Simulation summary

At the HISS level, a neutral Sr interstitial in Sr2HfIrO6 (space group C2/m) (30-atom cell) shows a M<sub>tot</sub> per cell of 1 μ_B and a largest on-site spin moment of 0.595 μ_B.

At the DFT (PBEsol) level, a neutral Ag vacancy in Ag2CrGaF8 (space group Cmmm) (24-atom cell) shows a M<sub>tot</sub> per cell of 5 μ_B and a largest on-site spin moment of 2.229 μ_B.

According to r2SCAN meta-GGA, Fe substituting for Sc (site 3 of 3) in B-type Sc2O3 (space group C2/m) (1 in 12) has a M<sub>tot</sub> per cell of 5 μ_B and a largest on-site spin moment of 3.974 μ_B.

At the r2SCAN+rVV10 level, the Sr<sub>Ba</sub> defect (site 2 of 2) in Ba<sub>2</sub>MnO<sub>3</sub> (space group C2/c) (1/8 substitution) (remark: not the ground state) shows a M<sub>tot</sub> per cell of 20 μ_B and a largest on-site spin moment of 4.016 μ_B.